| formula | symmetry | case | method | remark | result |
|---|---|---|---|---|---|
| 4H-SiC | P63mc | F_{C}-N_{C} pair, 4H polytype, charge +1, spin 1/2, on the hexagonal site of C and the quasi-cubic site of C, about C1 symmetry, nucleus: C with 4 Si at 1.86 to 1.90 Å, 1.86 Å from the atom with the most spin | r²SCAN on HSE06 geometries | this charge is never the stable one | net spin within the atom's Voronoi cell 0.053 electrons |
| adsorbate-free Rh (111) facet | - | Si atom (in C2H6ClSi; bonded to 2 C and Cl, and to Rh of the surface) of reacted SiMe2Cl2 (split into C2H6ClSi (on Rh) and Cl (on Rh)), areal coverage of 1.01 per square nanometer | r²SCAN ΔSCF on r²SCAN+rVV10 geometries | not checked against measurements; other products may be lower | core-level Si 2p3/2 binding-energy shift (relative to Si bonded to 2 C and 2 Cl in gaseous SiMe2Cl2, after adding the adsorbate-free surface's work function) -2.97 eV; initial-state part of the Si 2p3/2 shift (relative to Si bonded to 2 C and 2 Cl in gaseous SiMe2Cl2, after adding the adsorbate-free surface's work function) -0.26 eV; final-state (screening) part of the Si 2p3/2 shift (relative to Si bonded to 2 C and 2 Cl in gaseous SiMe2Cl2, after adding the adsorbate-free surface's work function) -2.71 eV |